Gd1 Ir1 Sn1 in P-62m by r2SCAN meta-GGA => energy of formation -0.87 eV/atom
Au2 Pb1 (110) in Fd-3m by r2SCAN meta-GGA => surface energy 0.69 J/m2
Ga1 Nb1 O6 Sr2 in I4/m by r2SCAN meta-GGA => energy of formation -2.98 eV/atom
Li1 S2 Y1 in R-3m by HSE06 hybrid DFT => theoretical least direct gap 4.01 eV
GaSb: GaSb with 2 Si added, and 1 Ga and 2 Sb removed, in charge state −2, structure d56650 by our DFT code (PBEsol) => energy from the start -0.85 eV
Ba–O complex in 25-nm-thick Ga$_{24}$In$_{12}$N$_{36}$ by VASP (HSE06 on PBE+U geometries) => level above the valence edge 0.6651 eV, barrier to electron capture 0.458 eV, log10 of the SRH lifetime -4.89 s
CdTe containing 10^17.8 As atoms/cm³, grown at 1000 °C and anion richness 0.2 (0 = anion-poor, 1 = anion-rich) by VASP (PBEsol) (remark: in holes, at the solubility limit) => log10 of the doping limit per cm³ 19.98
Ga1 Ni1 Pt1 (310) in C2/m by RPBE => adsorption energy of H by RPBE -0.50 eV, adsorption energy of CH3 by RPBE 0.83 eV, adsorption energy of H less that of CH3 by RPBE -1.33 eV
Cl18 Er3 Na3 Sm2 in P-6 by r2SCAN+rVV10 => energy of formation -2.56 eV/atom
F6 I2 Na3 Ta1 in P-3 by r2SCAN meta-GGA => energy of formation -2.79 eV/atom
−2.5%-strained AlAs with one Cd atom knocked off its site by DFT (PBEsol) => pair's relaxation volume -11.8 Å³
Na2Ta3Se6 in P-62m by DFT (PBE) => volume 22.5 Å³/atom
Si: the Si(001) surface with 1 C, 1 Ge and 1 H added, structure 421e8b by our DFT code (PBEsol) => energy from the start -4.01 eV
Ca1 Dy1 Si1 (112) in Pnma by r2SCAN meta-GGA => work function 3.08 eV
K2 Lu1 O4 Y1 in P2/m by r2SCAN meta-GGA => net moment 0.00 μB/atom
10-µm-thick zinc-blende BN drift layer with a doping concentration of 8×10¹⁵ cm⁻³ by VASP (PBE) (remark: an upper limit) => log10 of the tunnelling current at breakdown -20 A/cm²
B4 Rh3 Ru2 Y2 in Fmmm by r2SCAN meta-GGA => energy of formation -0.73 eV/atom
WMoO6 in P-1 by r2SCAN+rVV10 => density 6.16 g/cm³, energy above competing phases 5 meV/atom, cohesive energy 6.14 eV/atom
4H-SiC grown at T = 1300 °C with anion share 0.8 and doped with Al to 10^17.1 cm^-3 by our DFT code (r2SCAN) (remark: an upper limit) => log10 of the compensating charge per cm³ 12
InSbO$_4$ (indium antimonate) in P2/c by optB86b-vdW => volume 12.3 Å³/atom
CsErZnSe3 in Cmcm by r2SCAN+rVV10 (remark: 4f moments left out) => net moment 0.00 μB/atom
Ca3Ir4Ge4 in I-43m, (310) surface by r2SCAN+rVV10 => surface energy 1.55 J/m2
Pb3BiO4I in Cmcm by HSE06+D3 => theoretical band gap 2.37 eV
Ca2 H6 Os1 in Fm-3m by r2SCAN with spin-orbit coupling => split-off energy of the valence edge in r2SCAN 0.461 eV, spin splitting at the valence edge in r2SCAN 0.000 meV, Rashba coefficient of the valence edge in r2SCAN 0.00 eV Å, spin splitting at the conduction edge in r2SCAN 0.000 meV, Rashba coefficient of the conduction edge in r2SCAN 0.00 eV Å